Q: What does DFT-LDA give for the (110) surface of orthorhombic TiWSi4 (F222, no. 22) (6.0 Å thick film)?
A: The density of states within about 0.2 eV of the Fermi level is 0.632 states/eV per atom.

Task: estimate the DFT (PBEsol) result for the (110) surface of γ-TiAl (4.0 Å thick film).
Answer: work function 4.0 eV

Q: What does DFT (PBEsol) give for C49 ZrSi2?
A: The formation energy is -0.8 eV/atom.
Experimentally, it has a formation enthalpy of -0.551 eV/atom (298 K).

Q: What does DFT (PBEsol) give for orthorhombic TiTaAl4 (Amm2, no. 38)?
A: The lattice constant a is 3.969 Å, the lattice constant b is 3.897 Å and the lattice constant c is 12.16 Å.

Task: estimate the DFT (PBE) result for cubic Si4C3Ge (P-43m, no. 215).
Answer: lattice constant a 4.687 Å

Q: What does r2SCAN meta-GGA give for O substituting for N (site 6 of 6) in Al5GaN6 (P3m1) (1 in 24)?
A: The theoretical widest gap near the Fermi level is 3.458 eV and the theoretical gap between filled and empty levels is 0.000 eV.

Q: What does MS2 give for trigonal Zr10AlGaSn6 (P-31m, no. 162)?
A: The density of states within about 0.4 eV of the Fermi level is 0.603 states/eV per atom.

Task: estimate the DFT (PBE) result for a neutral N vacancy (next to 3 Ti and 3 Zr) in trigonal HfZrTiN3 (P3m1, no. 156) (24-site supercell, all Δμ = 0 relative to the elemental phases) (remark: doubtful: it includes the strain energy of another functional's geometry).
Answer: formation energy 3.0 eV